compound	symmetry	case	functional	remark	defect formation energy [eV]
HfZrCN	R3m	neutral V_Hf defect, pure-element reservoirs, 28-atom supercell	PBEsol	-	6.03
tetragonal perovskite PbTiO₃	-	neutral V_Pb defect, pure-element reservoirs, 30-atom supercell	PBEsol	-	4.13
PtPd₅GeSi₂	P1	neutral Ge_Pd defect (site 5 of 5), pure-element reservoirs, 27-atom supercell	PBEsol	-	1.90
GaAlP₂	R3m	neutral Ga_Al defect, pure-element reservoirs, 28-atom supercell	rSCAN	doubtful: it includes the strain energy of another functional's geometry	0.17
Nb2Mo4IrPt	Pm	neutral Mo-on-Nb antisite (site 2 of 2), 32-atom cell, from the pure elements	SevenNet-l3i5 (machine-learned potential)	-	0.65
rock-salt InN	-	neutral Inᵢ defect, in the indium-rich limit, using a cell of 32 atoms	PBEsol	doubtful	8.14
Ba2SrP2O8	R-3m	neutral Ba vacancy, 26-atom cell, from the pure elements	PBEsol	-	9.64
Bi2FeAlO6	R3	neutral Al-on-Bi antisite (site 2 of 2), 40-atom cell, from the pure elements	LDA	not the ground state; doubtful: it includes the strain energy of another functional's geometry	-2.51
GeSi5	I-4m2	neutral Si-on-Ge antisite, 30-atom cell, Si-rich	PBEsol	-	0.00
Cu₃Al	P2₁/m	neutral V_Cu defect (next to 1 Al and 11 Cu), in the copper-rich limit, using a cell of 32 atoms	r2SCAN	doubtful: it includes the strain energy of another functional's geometry	1.13
wurtzite AlP	P63mc	neutral Al vacancy, 36-atom cell, Al-rich	rev-vdW-DF2	doubtful: it includes the strain energy of another functional's geometry	5.01
Sb2Te3	R-3m	neutral Li interstitial, 35-atom cell, Sb-rich	PET-OMat-S+D3(BJ) (machine-learned potential)	-	-1.09
rock-salt TaC	-	neutral V_Ta defect, in the tantalum-rich limit, using a cell of 32 atoms	MACE-MPA-0 (machine-learned potential)	-	3.78
HfSSe	P2/m	neutral Hfᵢ defect, pure-element reservoirs, 24-atom supercell	LDA	doubtful: it includes the strain energy of another functional's geometry	-1.40
Bi₂Sb₄Se₂Te₇	P1	neutral V_Te defect (site 2 of 7), pure-element reservoirs, 30-atom supercell	PBE+D3	doubtful: it includes the strain energy of another functional's geometry	1.44
MgZn₃O₄	P4̄3m	neutral Cuᵢ defect, pure-element reservoirs, 32-atom supercell	PET-OMat-S (machine-learned potential)	-	3.16
Hf3ZrO8	P-42m	neutral Hf vacancy (site 1 of 2), 24-atom cell, from the pure elements	r2SCAN	-	17.11
Bi4Se3Te3	Pm	neutral Se vacancy (site 6 of 6), 40-atom cell, from the pure elements	MACE-MPA-0+D3(BJ) (machine-learned potential)	-	1.46
rock-salt RbBr	-	neutral V_Rb defect, in the bromine-rich limit, using a cell of 32 atoms	r2SCAN	doubtful	1.19
WIrO₄	Cmmm	neutral Hᵢ defect, pure-element reservoirs, 24-atom supercell	PBEsol	-	0.66
HfZrMo₄	F4̄3m	neutral V_Zr defect, pure-element reservoirs, 24-atom supercell	PET-MAD-S 1.6 (machine-learned potential)	-	4.26
Ti₃MoAl₈	Amm2	neutral Cᵢ defect, pure-element reservoirs, 36-atom supercell	r2SCAN	-	0.23
InGa₃N₄	P3m1	neutral V_N defect (site 1 of 4), pure-element reservoirs, 32-atom supercell	LDA	doubtful: it includes the strain energy of another functional's geometry	3.85
Zr₂NbMoN₄	Pmm2	neutral V_Nb defect, pure-element reservoirs, 32-atom supercell	PET-MAD-S 1.6 (machine-learned potential)	-	0.48
HfSnS₂Se₂	Pm	neutral Se_S defect (next to 1 Hf and 2 Sn), pure-element reservoirs, 24-atom supercell	PBE+D3(BJ)	-	0.32
Si₂N₂O	Cmc2₁	neutral Cuᵢ defect, pure-element reservoirs, 30-atom supercell	MACE-MPA-0 (machine-learned potential)	-	2.72
LaBi₂O₄Cl	P4/mmm	neutral La_Bi defect, pure-element reservoirs, 32-atom supercell	PBEsol	-	-5.54
WTi₃Si₃Ge	Pm	neutral V_Si defect (next to 4 Ge, 2 Si, 4 Ti and 2 W), pure-element reservoirs, 32-atom supercell	PBE	-	2.44
CuPt-ordered InAlP2	R3m	neutral Li interstitial, 28-atom cell, from the pure elements	SevenNet-0 (machine-learned potential)	-	-0.69
TaWS₄	P6̄m2	neutral Ta_W defect, pure-element reservoirs, 24-atom supercell	PET-MAD-S 1.6 (machine-learned potential)	doubtful: it includes the strain energy of another functional's geometry	-0.96
TaMoS2Se2	P-6m2	neutral S vacancy, 24-atom cell, from the pure elements	PBE+D3(BJ)	-	3.23
YAlO3	R32	neutral Y vacancy, 40-atom cell, from the pure elements	optB88-vdW	doubtful: it includes the strain energy of another functional's geometry	11.16